tungsten in Im-3m, ordered Cu-for-W substitution (1 per 16 W sites), charge-neutral W15Cu cell with Pm-3m symmetry, uniaxial tensile loading along [100], all other stress components relaxed to zero | DFT-r2SCAN | energy relative to the unstrained structure at 13.8% tensile strain 227.9 meV atom⁻¹ | energy relative to the unstrained structure at 15% tensile strain 254.8 meV atom⁻¹ | energy relative to the unstrained structure at 16.2% tensile strain 282.4 meV atom⁻¹ | energy relative to the unstrained structure at 17.5% tensile strain 308.9 meV atom⁻¹
titanium nitride in Fm-3m, ordered S-for-N substitution (1 per 8 N sites), neutral Ti8N7S cell of symmetry Fm-3m, in tension along [100], other stresses relaxed | DFT-r2SCAN | energy relative to the unstrained structure at 1% tensile strain 1.6 meV atom⁻¹ | energy relative to the unstrained structure at 2.5% tensile strain 9.4 meV atom⁻¹ | energy relative to the unstrained structure at 5% tensile strain 34.1 meV atom⁻¹ | energy relative to the unstrained structure at 7.5% tensile strain 69.6 meV atom⁻¹ | energy relative to the unstrained structure at 10% tensile strain 111.7 meV atom⁻¹ | energy relative to the unstrained structure at 12.5% tensile strain 156.2 meV atom⁻¹
Al3Pd2 in P-3m1, D5₁₃, shear plane (0001), shear direction [-12-10], other five stress components held at zero | DFT-r2SCAN (remark: the indices depend on the axes' setting, which may be turned 180° about c from the usual one) | E_strain at shear strain γ = 1.4% 0.7 meV atom⁻¹ | E_strain at shear strain γ = 3.5% 4.4 meV atom⁻¹ | E_strain at shear strain γ = 7% 17.4 meV atom⁻¹ | E_strain at shear strain γ = 10.5% 38.6 meV atom⁻¹ | E_strain at shear strain γ = 14% 67.3 meV atom⁻¹ | E_strain at shear strain γ = 17.5% 101.6 meV atom⁻¹
molybdenum phosphide in P-6m2, structure type WC, tensile axis ∥ [0001], other σ_ij = 0 | DFT-r2SCAN | energy relative to the unstrained structure at 1% tensile strain 1.9 meV atom⁻¹ | energy relative to the unstrained structure at 2.5% tensile strain 11.4 meV atom⁻¹ | energy relative to the unstrained structure at 5% tensile strain 44.0 meV atom⁻¹ | energy relative to the unstrained structure at 7.5% tensile strain 94.7 meV atom⁻¹ | energy relative to the unstrained structure at 10% tensile strain 158.2 meV atom⁻¹ | energy relative to the unstrained structure at 12.5% tensile strain 227.9 meV atom⁻¹
ruthenium monosilicide in Pm-3m, [111] compression with full transverse and shear relaxation | DFT-r2SCAN | stored elastic energy at 0.8% strain in compression 0.5 meV atom⁻¹ | stored elastic energy at 2% strain in compression 3.4 meV atom⁻¹ | stored elastic energy at 4% strain in compression 16.1 meV atom⁻¹ | stored elastic energy at 6% strain in compression 43.1 meV atom⁻¹ | stored elastic energy at 8% strain in compression 90.2 meV atom⁻¹ | stored elastic energy at 10% strain in compression 164.1 meV atom⁻¹
CdSe in F-43m, in tension along [100], other stresses relaxed | DFT-r2SCAN (remark: past the first instability in r2SCAN) | energy relative to the unstrained structure at 42.5% tensile strain 565.2 meV atom⁻¹ | energy relative to the unstrained structure at 45% tensile strain 629.7 meV atom⁻¹ | energy relative to the unstrained structure at 47.5% tensile strain 694.4 meV atom⁻¹ | energy relative to the unstrained structure at 50% tensile strain 757.7 meV atom⁻¹ | energy relative to the unstrained structure at 52.5% tensile strain 816.7 meV atom⁻¹
zirconium disilicide in Cmcm, C49 structure with c < a < b, stretched along [100], all other stresses fully relaxed | DFT-r2SCAN | energy relative to the unstrained structure at 1% tensile strain 1.0 meV atom⁻¹ | energy relative to the unstrained structure at 2.5% tensile strain 6.4 meV atom⁻¹ | energy relative to the unstrained structure at 5% tensile strain 24.5 meV atom⁻¹ | energy relative to the unstrained structure at 7.5% tensile strain 53.0 meV atom⁻¹
Mo3Si in Pm-3n, Cr3Si-type structure, in tension along [111], other stresses relaxed | DFT-r2SCAN | energy relative to the unstrained structure at 1% tensile strain 1.4 meV atom⁻¹ | energy relative to the unstrained structure at 2.5% tensile strain 8.4 meV atom⁻¹ | energy relative to the unstrained structure at 5% tensile strain 32.2 meV atom⁻¹ | energy relative to the unstrained structure at 7.5% tensile strain 69.0 meV atom⁻¹ | energy relative to the unstrained structure at 10% tensile strain 116.5 meV atom⁻¹ | energy relative to the unstrained structure at 12.5% tensile strain 172.3 meV atom⁻¹
platinum in Fm-3m, under uniaxial tension along [100], all other stress components relaxed | DFT-r2SCAN (remark: a lower, probably false magnetic state was set aside; past the first instability in r2SCAN) | energy relative to the unstrained structure at 7.5% tensile strain 35.5 meV atom⁻¹ | energy relative to the unstrained structure at 10% tensile strain 62.3 meV atom⁻¹ | energy relative to the unstrained structure at 12.5% tensile strain 96.7 meV atom⁻¹ | energy relative to the unstrained structure at 15% tensile strain 138.8 meV atom⁻¹ | energy relative to the unstrained structure at 17.5% tensile strain 187.6 meV atom⁻¹ | energy relative to the unstrained structure at 20% tensile strain 241.4 meV atom⁻¹
TiO2 in P42/mnm, rutile-type structure, in shear on (110) along [001], other stresses relaxed | DFT-r2SCAN (remark: past the first instability in r2SCAN) | E_strain at shear strain γ = 3.5% 5.1 meV atom⁻¹ | E_strain at shear strain γ = 7% 20.3 meV atom⁻¹ | E_strain at shear strain γ = 10.5% 45.4 meV atom⁻¹ | E_strain at shear strain γ = 14% 80.0 meV atom⁻¹ | E_strain at shear strain γ = 17.5% 123.1 meV atom⁻¹ | E_strain at shear strain γ = 21% 173.5 meV atom⁻¹
silica in P41212, α-cristobalite structure, tension along [100] under uniaxial stress | DFT-r2SCAN | energy relative to the unstrained structure at 17.5% tensile strain 116.7 meV atom⁻¹ | energy relative to the unstrained structure at 20% tensile strain 162.9 meV atom⁻¹ | energy relative to the unstrained structure at 22.5% tensile strain 216.8 meV atom⁻¹ | energy relative to the unstrained structure at 25% tensile strain 278.1 meV atom⁻¹ | energy relative to the unstrained structure at 27.5% tensile strain 346.3 meV atom⁻¹ | energy relative to the unstrained structure at 30% tensile strain 421.1 meV atom⁻¹
indium oxide in Ia-3, bixbyite (Ia-3), shear system (011)[11-1] with the other five stress components relaxed | DFT-r2SCAN | E_strain at shear strain γ = 21% 109.4 meV atom⁻¹ | E_strain at shear strain γ = 24.5% 144.7 meV atom⁻¹ | E_strain at shear strain γ = 28% 180.3 meV atom⁻¹
germanium in Fd-3m, ordered O-for-Ge substitution (1 per 16 Ge sites), uncharged Imm2 Ge15O, (111)[11-2] slip system, all stresses but the applied shear relaxed | DFT-r2SCAN (remark: the cell distorts with no load, and only one orientation of that was followed) | E_strain at shear strain γ = 21% 82.7 meV atom⁻¹ | E_strain at shear strain γ = 24.5% 105.6 meV atom⁻¹ | E_strain at shear strain γ = 28% 128.8 meV atom⁻¹ | E_strain at shear strain γ = 31.5% 151.9 meV atom⁻¹
pentatitanium trisilicide in P63/mcm, Mn5Si3 prototype, fully relaxed shear in the (01-10)[0001] slip system | DFT-r2SCAN | E_strain at shear strain γ = 1.4% 1.0 meV atom⁻¹ | E_strain at shear strain γ = 3.5% 6.0 meV atom⁻¹ | E_strain at shear strain γ = 7% 23.6 meV atom⁻¹ | E_strain at shear strain γ = 10.5% 52.4 meV atom⁻¹ | E_strain at shear strain γ = 14% 91.3 meV atom⁻¹ | E_strain at shear strain γ = 17.5% 139.5 meV atom⁻¹
copper in Fm-3m, ordered Ni-for-Cu substitution (1 per 16 Cu sites), Cu15Ni (neutral, Im-3m), loaded in tension along [110] with the transverse and shear stresses relaxed | DFT-r2SCAN | energy relative to the unstrained structure at 10% tensile strain 29.2 meV atom⁻¹
trinickel silicide in Pm-3m, L1_2 structure, uniaxial tension along [110], all other stress components relaxed | DFT-r2SCAN | energy relative to the unstrained structure at 1% tensile strain 1.1 meV atom⁻¹ | energy relative to the unstrained structure at 2.5% tensile strain 6.0 meV atom⁻¹